{"formula": "α-cristobalite SiO2(101) with 4.9 single silanols per nm²", "case": "band of the O-H stretch of weakly hydrogen-bonded OH bonded to Si (3 modes per cell) at the reacting site before the step O-H* + Hf(OMe)4 → O-Hf(OMe)3* + MeOH, 1.6 nm² cell", "xc": "PBEsol", "remark": "such values missed their lab check in r2SCAN+rVV10", "intensity-weighted band centre (harmonic) [cm-1]": 3490}
{"formula": "Si(100)-(2×1), with one NH2 and one H on each dimer, and every NH2 on the same side of the row", "case": "band of the twist of NH2 bonded to Hf and Si (one mode per cell) at the reacting site after the step N-H* + HfCl4 → N-HfCl3* + HCl, 1.2 nm² cell", "xc": "r²SCAN+rVV10", "remark": "the product may have lower forms", "ω_harm [cm-1]": 987, "harmonic band position after H → D exchange [cm-1]": 714}